r2SCAN meta-GGA predicts that ZnAl2GeN4 [Pmn21] has an atomic volume of 10.9 Å³/atom.
Boltzmann equation in r2SCAN predicts that PbHfO₄ [Cmmm] (temperature: 300, grain: 20) has an average κL at 300 K (BTE, r2SCAN) of 21.89 W/m-K, a lowest principal lattice thermal conductivity at 300 K from the phonon Boltzmann equation with r2SCAN force constants of 17.10 W/m-K, a r2SCAN Boltzmann-transport lattice thermal conductivity anisotropy (highest/lowest direction) at 300 K of 1.67, a mean relative phonon linewidth at 300 K (BTE, r2SCAN) of 1.39 %, a fraction of the phonon thermal conductivity carried by interband tunneling at 300 K (r2SCAN BTE) of 1.21 % and an average lattice thermal conductivity at 300 K for a grain size of 20 nm (r2SCAN) of 7.8 W/m-K.
r2SCAN meta-GGA predicts that the (011) TaFe₂Ru₉Ga₂Al₄ surface [P1̄] has a surface energy per unit area of 2.77 J/m².
HSE06 hybrid DFT predicts that NiGeO₃ [C2/m] (temperature: 300) has a four-phonon scattering fraction for heat-carrying phonons at 300 K (BTE, HSE06) of 4.6 % and a phonon mean free path at 50% cumulative lattice thermal conductivity at 300 K (BTE, HSE06) of 83.2 nm.
r2SCANh gives YMg₅Al₉C₁₀ [Cm] a calculated min. direct gap of 2.32 eV, a calculated fundamental gap including spin–orbit effects of 2.21 eV, a calculated density of 3.22 g/cc and an energy relative to the most stable decomposition products of 40 meV atom⁻¹.
r2SCAN meta-GGA gives PdSi₁₂As₆ [R3̄] (temperature: 300) a max. principal κL (300 K, BTE, r2SCAN) of 3.52 W/m-K, an average LTC at 300 K excluding isotope scattering, from r2SCAN Boltzmann transport calculations of 2.54 W/m-K, a four-phonon contribution to the total scattering rate of heat-carrying phonons at 300 K (BTE, r2SCAN) of 18.9 %, a mean free path above which phonons carry half of the heat at 300 K (Boltzmann transport, r²SCAN) of 8.9 nm, a κ_lat along the a axis at 300 K from the phonon Boltzmann equation in r2SCAN of 3.52 W/m-K and a lattice thermal cond. κ_latt ∥ b (T = 300 K, r2SCAN, Boltzmann eq.) of 3.52 W/m-K.
r2SCAN meta-GGA gives Al₂SnS₄ [I4] a ΔEf of -1.00 eV/atom.
r2SCAN meta-GGA gives the (311̄) ScTiO₃ surface [Cc] a surface energy per unit area of 1.44 J/m².